{"formula": "Ni2AlP", "sg": "P21/c", "xc": "HSE06 hybrid DFT", "calculated band gap [eV]": 0.00}
{"formula": "La₆Cu₆O₁₇", "sg": "C2/m, monoclinic", "xc": "r2SCAN meta-GGA", "bulk modulus B0 [GPa]": 126}